r2SCAN+SOC run on rhombohedral AuSiAs (No. 160) finished: heat of formation = -0.09 eV/atom
vdW-DF run on trigonal RuHfBr6 (No. 162) finished: heat of formation = -1.25 eV/atom
HSE06 run on orthorhombic Al2In2PSb3 (No. 25) (remark: doubtful: it includes the strain energy of another functional's geometry) finished: heat of formation = -0.27 eV/atom
PET-OMAD-S (machine-learned potential) run on TaAu (P4/nmm) finished: heat of formation = -0.12 eV/atom